Calculated properties

crystal	symmetry	case	functional	result	observed
Zr2SiC	No. 194	-0.5% biaxial strain in the (0001) plane	DFT (PBEsol)	volume 15.7 Å³ per atom	-
MnCdS2	No. 8	-0.5% biaxial strain in the (100) plane	SCAN	largest spin moment on one atom 4.291 μB	-
HfZr3S6Se2	P3m1	-	HSE06 hybrid DFT	computed band gap 0.83 eV	-
Ag5Cu	P4/mmm	-	r2SCAN meta-GGA	bulk modulus 110 GPa	-
C3Si7	Cm	+1.6% biaxial strain in the (001) plane	r2SCAN meta-GGA	lattice constant a 11.61 Å; lattice constant b 3.352 Å; lattice constant c 8.325 Å; density 2.778 g/cm³; mean distance to the nearest neighbour 2.003 Å; shortest distance from C to its first shell of neighbours 1.890 Å	-
SnMgNa2SSe3	No. 8	-	PET-OMAD-S (machine-learned potential)	formation energy -0.86 eV per atom	-
SrTlO6I	P312	-1% uniaxial strain along [1-100]	DFT (PBEsol)	energy relative to the unstrained cell 0.515 meV/atom; uniaxial stress, positive in tension -0.973 GPa	-
Ti3ZrSe12	No. 8	-0.5% uniaxial strain along [100]	GFN1-xTB (tight binding)	volume 18.9 Å³ per atom	-
Se	No. 20	+0.5% uniaxial strain along [100]	rev-vdW-DF2	lattice constant a 5.411 Å; lattice constant b 8.893 Å; lattice constant c 4.717 Å; density 4.622 g/cm³; mean distance to the nearest neighbour 2.306 Å; shortest distance from Se to its first shell of neighbours 2.306 Å	unstrained Se (phase not stated): density = 4.79 g/cm³ (given as specific gravity)
FePd2Ni	No. 123	-	DFT-LDA	magnetic moment 1.11 μB per atom	-
Co2AgCu	Pmma	-	PBEsol+DMFT	largest lasting moment of a d shell in the paramagnet 1.138 μB; largest instantaneous moment of a d shell 1.711 μB; mass enhancement of the quasiparticles 3.349	-
NaBrF2	No. 166	-2.4% biaxial strain in the (0001) plane	DFT-LDA	computed band gap 1.18 eV	-
Mo6SnSi	P4/mmm	-	BLYP	density of states within about 0.2 eV of the Fermi level 0.853 states/eV per atom	-
CH3SiNO	No. 62	-	r²SCAN+rVV10	computed band gap 6.16 eV	-
SnSc3O2	No. 194	+2.25% shear strain between [0001] and [1-100]	MACE-MPA-0 (machine-learned potential)	energy relative to the unstrained cell 1.437 meV/atom; shear stress 1.319 GPa	-
TiZnNa2Te4	No. 82	-	r2SCAN meta-GGA	electron effective mass 0.69 electron masses	-
Sc5Sb4Se	No. 87	-	DFT (PBEsol)	formation energy -1.13 eV per atom	-
HgAgS	No. 46	-	HSE06+D3(BJ)	onset of strong absorption (10 per μm) 2.244 eV; reflectance at 589 nm 33.16 %; refractive index at 589 nm 3.705; extinction coefficient at 589 nm 0.188; refractive index at 193 nm 1.708; extinction coefficient at 193 nm 1.720	-
Sn2Co	No. 70	-	DFT (PBEsol)	density 9.168 g/cm³; mean distance to the nearest neighbour 2.648 Å; lattice constant a 5.215 Å; lattice constant b 9.586 Å; lattice constant c 17.18 Å; mean distance from the Sn site to its 4 nearest neighbours 2.703 Å	-
Nb4VRh5	P4/mmm	+0.75% biaxial strain in the (001) plane	PET-OMat-S (machine-learned potential)	energy relative to the unstrained cell 1.328 meV/atom; mean in-plane stress, positive in tension 1.819 GPa	-
TiCu2MgTe4	No. 82	-	MACE-MPA-0 (machine-learned potential)	bulk modulus 43 GPa	-
Rb2HCl	No. 123	-	rVV10	volume 32.2 Å³ per atom	-
RhCoTiSi	No. 65	+2% biaxial strain in the (001) plane	r2SCAN meta-GGA	density of states within about 0.4 eV of the Fermi level 0.583 states/eV per atom; energy relative to the unstrained cell 13.45 meV/atom; mean in-plane stress, positive in tension 8.656 GPa	-
PtRu3	No. 139	-	DFT (PBEsol)	density of states within about 0.2 eV of the Fermi level 0.995 states/eV per atom	-
GaIr2Ti	No. 225	-	r2SCAN meta-GGA	density 14.42 g/cm³; mean distance to the nearest neighbour 2.658 Å; lattice constant a 6.137 Å; mean distance from the Ir site to its 8 nearest neighbours 2.658 Å	-
AlScBa3O6	No. 107	-	r2SCAN meta-GGA	computed band gap 2.27 eV	-
Cd2Au3PdCa2	No. 156	on the lattice of Ca2PdAu3In2	LAK	density of states within about 0.2 eV of the Fermi level 0.349 states/eV per atom	-
Au2Rh2Pb4CN	No. 139	-	HSE06 hybrid DFT	computed band gap 0.00 eV	-
BiCu2NdO2Se2	No. 99	-	PBEsol+U	largest spin moment on one atom 2.855 μB	-
UAsTe	No. 129	+1.5% biaxial strain in the (001) plane	HSE06 hybrid DFT	computed band gap 0.00 eV	unstrained UAsTe (UGeTe type, I4/mmm): band gap = 0 eV (metallic, no gap)
MoCrCN	No. 156	+2% biaxial strain in the (0001) plane	SevenNet-l3i5 (machine-learned potential)	volume 9.9 Å³ per atom	-
SnLa2CaO6	No. 148	-	DFT (PBEsol)	volume 14.4 Å³ per atom	-